Calculated properties

Formula; Space group; Functional; Result
Cs2BaO2; #2; SCAN+rVV10; calculated Eg^dir 1.467 eV
Mg3Cd2ZnTe6; #115; PET-MAD-S 1.6 (machine-learned potential); mean atomic volume 33.2 Å3/atom